Simulation summary

anatase TiO2 (I41/amd) with Cl on 3.12% of the O sites (1.8×10²¹ cm⁻³), periodic array of neutral dopants, at the undoped r2SCAN lattice, site symmetry m, no spin-orbit coupling | HSE06 on r2SCAN geometries (remark: this method missed its lab check; the Fermi level is uncertain) | Fermi level with the valence band maximum set to zero 4.183 eV
gas-phase ion-pair formation e⁻ + SiCl3(iPr-amd) → SiCl2(iPr-amd)⁺ + Cl⁻ + e⁻, iPr-amd: N,N'-diisopropylacetamidinato | B2GP-PLYP-D3(BJ)//ωB97X-D3(BJ) (remark: not checked against measurements) | thermodynamic energy threshold E<sub>thr</sub> at 0 K 5.49 eV
Si(100)-(2×1):I with one I on each dimer atom, etch step (*Si)2(*SiI)SiI → the surface without it + SiI2(g) (SiI2 leaving, with its neighbour's I), periodic surface cell, 1.18 nm² in area | r2SCAN+rVV10 (remark: includes the strain of a crowded layer; the saddle may be that of another motion) | silicon-iodine distance in the transition-state geometry, for the bond that forms 2.51 Å | Si-I separation at the saddle point (bond broken in the reaction) 4.06 Å | Si-Si distance at the transition state (a bond that the reaction breaks, shortest of 3) 3.41 Å | Si-Si distance at the transition state (a bond that the reaction breaks, longest of 3) 4.72 Å | lower bound on the imaginary frequency of the first-order saddle point 26 cm-1
the gas-phase protolysis Rh(CH3O)F5 + CH3OH → Rh(CH3O)2F4 + HF | transition-state theory with Eckart tunneling on ωB97M-V//ωB97X-D3(BJ) (remark: this method missed its lab check on rates; spin-contaminated; a ground state's spin is unsure; needs a change of spin, so may be far slower; another path, which needs no crossing of spins, may set the rate; overstated, as the saddle lies below the reactants) | log10 of the reaction efficiency per collision at 100 °C in the high-pressure limit, quartet path -0.4 | log10 of the reaction efficiency per collision at 200 °C in the high-pressure limit, quartet path -1.0 | log10 of the reaction efficiency per collision at 300 °C in the high-pressure limit, quartet path -1.4 | log10 of the reaction efficiency per collision at 400 °C in the high-pressure limit, quartet path -1.7